[transition-state theory with Eckart tunneling on ωB97M-V//ωB97X-D3(BJ)] gas-phase abstraction MoH2(EtCp)2 + OH → MoH2(cyclo[C(CHCH3)CHCHCHCH])(EtCp) + H2O (remark: not checked against measurements; overstated, as the saddle lies below the reactants): log10 of the reaction probability per collision (100 °C, high-pressure limit) = -0.1, log10 of the reaction probability per collision (200 °C, high-pressure limit) = -0.4, log10 of the reaction probability per collision (300 °C, high-pressure limit) = -0.9, log10 of the reaction probability per collision (400 °C, high-pressure limit) = -1.3
[r²SCAN] RuAl (Pm-3m, cubic), vacancy-mediated migration of Nb, starting from Nb_Ru + V_Ru, lowest-energy pair with Nb moved to the Al site (remark: not checked against measurements; an upper bound; activation energies built on it missed their lab check): migration barrier (in all three dimensions) = 2.75 eV, top of the highest hop in which the guest moves (above the lowest guest-vacancy pair) = 2.01 eV
[r²SCAN] C (Fd-3m, cubic), Al–Sn complex (Al_C–Sn_C), ground-state configuration in each charge state (remark: the pair may not be bound): transition level above valence band (0/-1) = 3.10 eV, pressure coefficient of the transition level's height above the valence band (0/-1) = 5 meV/GPa, pressure coefficient of the transition level's depth below the conduction band (0/-1) = 0 meV/GPa
[G0W0@ωB97X-D3(BJ)//ωB97X-D3(BJ)] gaseous AsCl2(NHtBu), name: (tert-butylamino)dichloroarsine (remark: not checked against measurements): binding energy of occupied level 18 (counted from the highest, with levels of like energy grouped) = 22.8 eV, binding energy of occupied level 19 (counted from the highest, with levels of like energy grouped) = 24.5 eV, binding energy of occupied level 20 (counted from the highest, with levels of like energy grouped) = 24.7 eV, binding energy of occupied level 21 (counted from the highest, with levels of like energy grouped) = 25.8 eV, binding energy of occupied level 22 (counted from the highest, with levels of like energy grouped) = 28.3 eV
[r²SCAN ΔSCF on r²SCAN+rVV10 geometries] Ge(100)-(2×1), with one OH and one H on each dimer, and every OH on the same side of the row, surface O atom (bonded to 2 H; donating an H bond to Cl, donating an H bond to O; 0.4 Å below the adsorbate-free surface's top heavy atom) beside reacted HCl (split into Cl (on Ge) and H2O (with OH from the slab, with no bond to the surface)), coverage 0.78 per nm² (remark: other products may be lower): core-level O 1s binding energy (from the vacuum level of the adsorbate-free surface, calibrated to one measured line) = 536.81 eV
[optB88-vdW//rev-vdW-DF2] the reaction Pt(CH2)(CH3)(cod)* → Pt(CH3)(cod)* + CH2* on Pt(111), cod: 1,5-cyclooctadiene (remark: this method puts whole depositions too far uphill; an adsorbate's ring lies on the surface, and has nearly left its metal): reaction energy (each species adsorbed separately) = -0.35 eV
[r²SCAN+rVV10] clean (110)-oriented InSb surface, neutral Ge atom on In's site, in-plane supercell area 1.80 nm² (remark: this method missed its lab check): segregation energy from the sixth atomic layer to the top atomic layer (negative if favourable) = -0.37 eV, segregation energy from the sixth atomic layer to the second atomic layer (negative if favourable) = -0.12 eV, segregation energy from the sixth atomic layer to the third atomic layer (negative if favourable) = -0.08 eV, segregation energy from the sixth atomic layer to the fourth atomic layer (negative if favourable) = 0.00 eV
[RPBE] interphase-boundary diffusion of Ga along coincidence-matched Cu(111)/β-Si3N4(0001), lattices matched 9:1 by surface cells, in-plane rotation 0°, Si3N4 lattice strained to fit by -0.3% and -0.3% (remark: the same calculation in r2SCAN missed its lab check; an idealized interface): segregation energy from its most stable site in bulk Cu (negative if bound) = -0.15 eV
[HSE06 ΔSCF on r²SCAN+rVV10 geometries] bare monoclinic-phase HfO2 (-111) substrate, Cl atom (bonded to Ta; Cl-Ta 2.32 Å) of intact adsorbed TaCl5, adsorbate coverage of 0.76 per nm² (remark: not checked against measurements): core-level Cl 2p3/2 binding-energy shift (relative to Cl bonded to Ta in gaseous TaCl5, a mean over 5 such atoms) = -2.15 eV
[ωB97M-V//ωB97X-D3(BJ)] reactant complex (RC) for the ligand-exchange reaction Sn(CH3)2Cl2 + Al(CH3)3 → Sn(CH3)3Cl + Al(CH3)2Cl in the gas phase, singlet spin state (remark: not checked against measurements): enthalpy at 298 K relative to the separated reactants = -44.8 kJ/mol
[r²SCAN ΔSCF on r²SCAN+rVV10 geometries] AlN(10-10), with one NH2 on each top Al and one H on each top N, W atom (bonded to 6 F, and to N of the surface) of intact adsorbed WF6, coverage 1.08 per nm² (remark: not checked against measurements; at best metastable, as a reacted form is lower; a bond of the surface opens; less sure for a transition metal in a compound): initial-state part of the W 4f7/2 shift (relative to W bonded to 6 F in gaseous WF6) = -3.40 eV
[r²SCAN] Ni2Al3 (P-3m1), S trapped at a vacancy of Al, the lowest of the inequivalent Al sites, S next to 5 Ni and 6 Al: vibrational energy ħω of S in the fixed host (lowest of three modes) = 20 meV, vibrational energy ħω of S in the fixed host (middle of three modes) = 20 meV, vibrational energy ħω of S in the fixed host (highest of three modes) = 26 meV
[r²SCAN+rVV10] α-cristobalite SiO2(101) with 4.9 single silanols per nm², reaction O-GeH3* + NH3 → O-GeH2(NH2)* + H2 (co-reactant's ligand exchange; following O-H* + Ge2H6 → O-GeH3* + GeH4; the grafted Ge is bonded to one O of the surface; GeH3 = germyl), 1.63 nm² cell (remark: charges from the smooth valence density): Bader charge of the reacting O atom at the transition state = -1.50 e, Bader charge of the reacting Ge atom at the transition state = 1.78 e, Bader charge of the reacting N atom at the transition state = -1.39 e
[r²SCAN] non-crystalline In–Ga–Zn oxide with [In]:[Ga]:[Zn] = 3:1:1, Ga atom (bonded to 5 O; 3.47 Å from the defect) at interstitial H (charge -1; as a hydroxyl; nearest metals Zn at 2.3 Å, In at 2.4 Å, In at 2.5 Å, In at 3.0 Å and In at 3.2 Å) (remark: not checked against measurements; a learned potential made the glass; it may ionize in a larger cell; metals trap two of the electrons, and in HSE06 such forms are almost never as stable as charge +1; without the cell's charged background, about 0.2 eV higher per unit of positive charge; with the core hole its sign may differ): initial-state Ga 1s binding-energy shift (relative to its element's mean in the defect-free film) = -0.24 eV, initial-state Ga 1s binding-energy shift (relative to the same atom without the defect) = 0.12 eV
[HSE06 on r²SCAN geometries] indium zinc oxide (amorphous, 2 In per 1 Zn), In atom (bonded to 6 O at 2.04 to 2.48 Å), defect-free quenched configuration #8 (remark: such values missed their lab check, which had only other elements; a learned potential made the glass): quadrupole coupling C_Q of ¹¹⁵In = 147 MHz
[r²SCAN+rVV10 with HSE06 band edges] alpha-GeSe (Pnma), Nb on Ge's site, in the growth that favours it most, with chemical potentials relative to the elements of -2.13 eV for Nb and 0 eV for Ge (remark: not checked against measurements): formation energy with Fermi level in mid gap = 2.33 eV
[r²SCAN] P6_3mc ZnO with a substitutional Mn_Zn concentration of 5.9×10²⁰ cm⁻³ (1.39% of Zn sites), neutral dopants arranged periodically, fixed undoped r2SCAN cell, without spin-orbit interaction (remark: not checked against measurements): computed mean energy of the lowest majority-spin impurity band in the gap (above the valence band edge) = 0.07 eV, computed bottom of the lowest majority-spin impurity band in the gap (above the valence band edge) = 0.07 eV, computed top of the lowest majority-spin impurity band in the gap (above the valence band edge) = 0.080 eV, filling of the lowest majority-spin impurity band in the gap = 100 %, share on Mn of the lowest majority-spin impurity band in the gap = 63 %, share on Mn's neighbors of the lowest majority-spin impurity band in the gap = 16 %
[PBEsol on HSE06 geometries] beta-Ga2O3, Ca–Sn complex (Ca_Ga–Sn_Ga), charge +1, spin 1/2, on the Ga site with 6 O at a mean 2.00 Å and the Ga site with 6 O at a mean 2.00 Å, about C1 symmetry, nucleus: O with 3 Ga at 1.84 to 1.97 Å, 2.78 Å from the atom with the most spin: isotropic ¹⁷O hyperfine coupling a = -11.8 MHz, axial ¹⁷O hyperfine coupling b (A∥ = a + 2b) = -18.7 MHz, quadrupole coupling eQVzz/h of ¹⁷O = 3.16 MHz, net spin on the atom (in its Voronoi cell) = 0.119 electrons
[RPBE on r²SCAN geometries] Zr (P63/mmc), Mg migration by the vacancy mechanism, on Zr's site, paired with a vacancy of Zr (remark: not checked against measurements): migration barrier (within the (001) plane) = 0.72 eV, upper bound on the migration barrier (in all three dimensions) = 0.72 eV, top of the highest hop in which the guest moves (above the lowest guest-vacancy pair) = 0.72 eV, solute-vacancy binding energy (positive if they attract) = 0.03 eV
[PBEsol] Ta substituting for Al at the coincidence interface of RuAl(110) with O-terminated α-quartz SiO2(0001), one solute atom per 1.26 nm², matched at 10:6 surface cells, rotated by 0°, SiO2 strained by 1.1% and -1% (remark: not checked against measurements; an idealized interface, with no sites tried inside the SiO2; the partner has distorted; the interface was relaxed in a higher electronic state): segregation energy from a substitutional site in bulk RuAl (negative if bound) (most stable site) = 0.44 eV
[one-shot HSE06 on r²SCAN+rVV10 orbitals and geometries] slab model of the tetragonal Hf0.5Zr0.5O2 (112) surface (P42/nmc, free-standing, 8 cation layers), indexing cell: 3.6 × 3.6 × 5.2 Å, cation order: alternating Hf/Zr planes, H2O coverage: 2 per 37 Å² cell on each face (remark: this method missed its lab check; it may have no barrier to the lower form; sensitive to the arrangement of H; only metastable; the k-mesh can miss a band edge): ionisation energy (from the bulk band edge, face with the higher vacuum level) = 7.66 eV, ionisation energy (from the bulk band edge, face with the lower vacuum level) = 7.20 eV
[detailed balance with unit sticking on RPBE//rev-vdW-DF2] MoH2Cp2 adsorbed on Mo(110) (remark: the same calculation in rev-vdW-DF2 missed its lab check on binding energies; an adsorbate's ring lies on the surface, and has nearly left its metal; some starts fell apart, so it may be short-lived): log10 of the desorption rate constant in s⁻¹ (200 °C) = -8.3, log10 of the desorption rate constant in s⁻¹ (300 °C) = -3.8, log10 of the desorption rate constant in s⁻¹ (400 °C) = -0.7
[RPBE on rescaled rev-vdW-DF2 geometries] outward diffusion of O at the TiN(100) surface, the most weakly bound atom of an adsorbed layer of 5.6 O atoms/nm² (4 per cell), with the others left on the surface, from its most stable site up to 2.15 Å deep to that on the surface (remark: not checked against measurements; a host atom moved far off its site; a lower route may have been missed): overall barrier (without zero-point energy) = 0.13 eV
[LC-ωPBE-D3(BJ)/SMD//B3LYP-D4] aqueous cleavage of the Si-O bond of Si(CH2OH)(OH)2-OSiH3 (a cluster model of a low-k film or a silane's monolayer) by water (helped by H3PO4), 1 M etchant, 3 more waters treated explicitly, associative channel (remark: this method missed its lab check): Gibbs energy barrier at 25 °C (largest rise from the reactants or any minimum reached first) = 70.0 kJ/mol, log10 of the Eyring rate per bond in s⁻¹ (25 °C, 1 mol/L of etchant) = 0.5